* HfO<sub>2</sub> (No. 29), native O interstitial (O<sub>i</sub>), net spin 0 μB at charge +2 and 1 μB at charge +1, in a metastable form at charge +1: HISS (remark: one charge is never the lowest (negative U); this method missed its lab check) (2+/+) charge transition level above the VBM 2.69 eV, (2+/+) charge transition level below the CBM 4.28 eV
* corundum (Al<sub>2</sub>O<sub>3</sub>), vacancy–Ga complex (V<sub>O</sub>–Ga<sub>Al</sub>), net spin 1 μB at charge +1 and 0 μB at charge 0: DFT (r2SCAN) (remark: one charge is never the lowest (negative U); this method missed its lab check) (+/0) charge transition level above the VBM 2.43 eV, (+/0) charge transition level below the CBM 4.73 eV
* InAl3As4 (P-43m), Pb on In's site, an ordered alloy: DD-RSH-CAM (remark: spin-orbit coupling matters here, and is left out; this method missed its lab check) (+/0) charge transition level above the VBM 1.63 eV, (+/0) charge transition level below the CBM 0.62 eV, (0/-) charge transition level above the VBM 1.98 eV, (0/-) charge transition level below the CBM 0.27 eV
* 4H-SiC (P63mc), Cl on C's site next to vanadium (V, which isn't a vacancy) on Si's site, on the quasi-cubic site of C and the quasi-cubic site of Si, net spin 3 μB at charge +1 and 2 μB at charge 0: HISS (remark: the spin is unsure; this method missed its lab check) (+/0) charge transition level above the VBM 3.09 eV, (+/0) charge transition level below the CBM 0.59 eV
* Si<sub>2</sub>CN<sub>4</sub> (No. 41), interstitial Ni (Ni<sub>i</sub>): r2SCAN with HSE06 band edges (remark: a lower state may be missing; less sure for a partly filled d or f shell; an unsure finite-size correction; the host's gap may be too narrow) (2+/+) charge transition level above the VBM 1.45 eV, (2+/+) charge transition level below the CBM 4.32 eV
* diamond (C), Ge–Al complex (Ge<sub>C</sub>–Al<sub>C</sub>), in its lowest form at each charge: hybrid DFT (HSE06) (remark: the pair may not be bound) (0/-) charge transition level above the VBM 3.13 eV, ∂(ε(0/-1) − E<sub>VBM</sub>)/∂P 10 meV/GPa, pressure coefficient of E<sub>C</sub> − ε(0/-1) -4 meV/GPa
* C_Te + V_Te pair on opposite faces of a free-standing 2H-MoTe<sub>2</sub> monolayer: r2SCAN+rVV10 (remark: such values missed their lab check) (+/0) charge transition level above the VBM -0.15 eV, (+/0) charge transition level below the CBM 1.32 eV, charge-state transition energy E(+1/0) on the absolute vacuum scale -5.23 eV, (0/-) charge transition level above the VBM 1.02 eV, (0/-) charge transition level below the CBM 0.15 eV, charge-state transition energy E(0/-1) on the absolute vacuum scale -4.05 eV
* 2H-MoSe<sub>2</sub>, Bi dopant on a Se site (Bi<sub>Se</sub>): G₀W₀@r2SCAN + r2SCAN+rVV10 relaxation energies (remark: spin-orbit coupling matters here, and is left out; not converged with the cell's size; not checked against measurements) (0/-) charge transition level above the VBM 0.26 eV